Computed values

At the PBEsol level, Pb2TeS (P4/mmm) (remark: without LO-TO splitting) shows a highest zone-center phonon frequency of 95 cm-1.